Computed values

r²SCAN predicts that the BaSrNi₂O₄(103) surface [I4/mmm] has a surface energy of 0.75 J/m².

r2SCAN+U+rVV10 gives the ZnMnGeO₄(121) surface [Pnma] (remark: perhaps lowered by a distortion) a surface energy of 1.20 J/m².

r²SCAN gives the (010) surface of ScNb2O6 [P21/c] a surface energy of 0.97 J/m².

r²SCAN predicts that the (01-12) surface of Mg2Ti3O8 [R-3m] has a surface energy of 0.73 J/m².

r²SCAN predicts that the orthorhombic silver indium sulfide(011) surface has a surface energy of 0.45 J/m².

r²SCAN predicts that the Fe₃Co₄(32̄1̄2) surface [R3̄] has a surface energy of 2.59 J/m².

r²SCAN gives the CdZnS₂(130) surface [Pmc2₁] a surface energy of 0.45 J/m².

r2SCAN+rVV10 gives the GeAt₂(0001) surface [P3̄m1] a surface energy of 0.13 J/m².

r²SCAN gives the Na₄Li₅Cu₅SiTe₉(100) surface [C222₁] a surface energy of 0.22 J/m².

r²SCAN gives the TaNiB(151) surface [Pmmn] (spin-unpolarized) a surface energy of 3.07 J/m².

r²SCAN gives the Fe₉BeAl₁₇(103) surface [I4mm] a surface energy of 1.67 J/m².

r²SCAN predicts that the Cu₃Co₃Se₈(101̄4) surface [R3̄m] (spin-unpolarized) has a surface energy of 0.72 J/m².